amorphous silicon oxycarbide with 9% C and no H (modelled as Si42C10O64), reaction Si-C + H2O → Si-OH + H-C of one molecule with one Si-C bond, at one 1.98 Å bond picked for a low product, with the attacked Si bonded to 3 O and 1 C, and the leaving C to 4 Si at angles of 108°, 108° and 120° to the bond
functional: r2SCAN+rVV10
remark: the glass is a bond-switching model; other bonds change too
ZPE(pre-reaction complex) − ZPE(free molecule) − ZPE(empty glass): 0.15 eV

Si28B6P4O75 glass (a borophosphosilicate with Si, B and P in the atomic proportions 14:3:2), reaction B-O + H2 → B-H + H-O of one molecule with one B-O bond, one representative bond, r = 1.37 Å, attacked atom B (neighbors O ×3), leaving atom O (neighbors B ×1, Si ×1, bond angle 138°)
functional: r2SCAN+rVV10
remark: the glass is a bond-switching model
ZPE(pre-reaction complex) − ZPE(free molecule) − ZPE(empty glass): 0.08 eV
zero-point correction to E_TS, with the free gas and the empty glass as reference: 0.13 eV
zero-point vibrational energy correction to the reaction energy (isolated molecule and bare glass as reactants): 0.25 eV

hydrogenated amorphous silicon carbon nitride (SiCN:H) with 39 at.% H (model composition Si36N22C28H54), reaction Si-CH3 + NH3 → Si-NH2 + CH4 of one molecule with one Si-CH3 bond, one bond chosen for product stability, 1.85 Å long, coordination 2 N + 2 C at the attacked Si and 3 H + 1 Si at the leaving C, angles to the bond at that C 108°, 110°, 114°
functional: r2SCAN+rVV10
remark: the glass is a bond-switching model
ZPE(pre-reaction complex) − ZPE(free molecule) − ZPE(empty glass): 0.08 eV
zero-point correction to E_TS, with the free gas and the empty glass as reference: -0.01 eV
change in zero-point energy on reaction, from the free gas and the empty glass to the reacted glass and the free by-product: -0.03 eV

organosilicate glass (SiCOH) with CH2 as a quarter of its bridges (modelled as Si32C16O48H32), reaction Si-O + HCl → Si-Cl + H-O of one molecule with one Si-O bond, at one 1.63 Å bond picked for a low transition state, with the attacked Si bonded to 2 O and 2 C, and the leaving O to 2 Si at an angle of 134° to the bond
functional: r2SCAN+rVV10
remark: the glass is a bond-switching model
ZPE(pre-reaction complex) − ZPE(free molecule) − ZPE(empty glass): 0.05 eV

amorphous SiBCN with 8 at.% H (Si28B24N54C8H10 model), reaction Si-C + H2 → Si-H + H-C of one molecule with one Si-C bond, for a single 1.82 Å bond selected for its low transition-state energy, attacked Si coordinated by 3 N and 1 C, leaving C by 1 B and 2 Si at 106° and 133° to that bond
functional: r2SCAN+rVV10
remark: the glass is a bond-switching model; other bonds change too; this glass's gap and easiest reactions may be those of defects; counted from a lower form of the glass
ZPE(pre-reaction complex) − ZPE(free molecule) − ZPE(empty glass): 0.06 eV

fluorosilicate glass (SiOF) with 7% F (modelled as Si36F8O68), reaction Si-F + H2 → Si-H + HF of one molecule with one Si-F bond, at one 1.58 Å bond picked as typical, with the attacked Si bonded to F at 1.58, O at 1.60, O at 1.61 and O at 1.61 Å, and the leaving F to 1 Si
functional: r2SCAN+rVV10
remark: the glass is a bond-switching model
ZPE(pre-reaction complex) − ZPE(free molecule) − ZPE(empty glass): 0.05 eV
zero-point correction to E_TS, with the free gas and the empty glass as reference: 0.14 eV
change in zero-point energy on reaction, from the free gas and the empty glass to the reacted glass and the free by-product: 0.15 eV

Si2N2O with an amorphous structure, reaction Si-N + HBr → Si-Br + H-N of one molecule with one Si-N bond, at one Si–N bond (1.73 Å) chosen for its low-lying transition state, where the attacked Si has 1 O and 3 N neighbors and the leaving N has 3 Si, at 93° and 156° to the bond
functional: r2SCAN+rVV10
remark: a learned potential made the glass
ZPE(pre-reaction complex) − ZPE(free molecule) − ZPE(empty glass): 0.06 eV

organosilicate glass (SiCOH) with CH3/Si = 2/3 (Si27C18O45H54 model), reaction Si-CH3 + HCl → Si-Cl + CH4 of one molecule with one Si-CH3 bond, one typical bond, r = 1.84 Å, θ(Si–C–X) = 107°/112°/113°, nearest neighbors of attacked Si: 3 O and 1 C, of leaving C: 3 H and 1 Si
functional: r2SCAN+rVV10
remark: the glass is a bond-switching model
ZPE(pre-reaction complex) − ZPE(free molecule) − ZPE(empty glass): 0.06 eV
zero-point correction to E_TS, with the free gas and the empty glass as reference: 0.07 eV
change in zero-point energy on reaction, from the free gas and the empty glass to the reacted glass and the free by-product: 0.05 eV